{"formula": "In0.5Al0.5As0.4375P0.5625/In0.3125Ga0.6875As0.875P0.125 heterostructure, strained to InP (001)", "xc": "HSE06 + SOC", "conduction band offset (second layer relative to the first layer) [eV]": -0.676, "valence band offset (first layer relative to the second layer) [eV]": -0.455, "calculated Eg(first layer) [eV]": 1.802, "calculated Eg(second layer) [eV]": 0.672}
{"formula": "InP/In0.4375Al0.375Ga0.1875As heterostructure, strained to InP (001)", "xc": "HSE06 + SOC", "conduction band offset (second layer relative to the first layer) [eV]": 0.086, "valence band offset (first layer relative to the second layer) [eV]": -0.270, "calculated Eg(first layer) [eV]": 1.384, "calculated Eg(second layer) [eV]": 1.199}